[ωB97X-D3(BJ)] gas-phase oxidative-addition pathway from Ir(CH2CHCH2)(CO)2 + SiH2Cl2 to Ir(CH2CHCH2)(SiH2Cl)Cl(CO)2 (remark: the path may end in a higher isomer of the product): reaction entropy at 298 K and 1 bar = -181.2 J/(mol K), zero-point contribution to the reaction enthalpy = 7.3 kJ/mol